DFT results

Formula	Functional	Remark	Result
single K atom on freestanding pristine monolayer MoTe2 in the 1H phase	rev-vdW-DF2 on r²SCAN+rVV10 geometries	not checked against measurements	barrier to pass through the sheet from where it lands 5.37 eV
Bi adatom on a free-standing h-BN monolayer with a 21.8° 5-7 grain boundary with N-N bonds	RPBE on r²SCAN+rVV10 geometries	not checked against measurements; assumes that the spin changes freely	barrier to pass through the sheet from where it lands (from above) 4.57 eV; barrier to pass through the sheet from where it lands (from below) 4.92 eV
one V atom on free-standing pristine monolayer 1T-SnS2	HSE06+rVV10 on r²SCAN+rVV10 geometries	not checked against measurements; assumes that the spin changes freely	barrier to pass through the sheet from where it lands 2.45 eV; barrier to pass through the sheet from its deepest site 4.50 eV
single Mn atom on S-deficient freestanding monolayer 1T-SnS2, one S atom removed from the top surface	rev-vdW-DF2 on r²SCAN+rVV10 geometries	not checked against measurements; a trap on the path costs more to leave; from below, a trap on the path costs more to leave; assumes that the spin changes freely; this method shows no barrier at that structure	barrier to pass through the sheet from where it lands (from above) -0.06 eV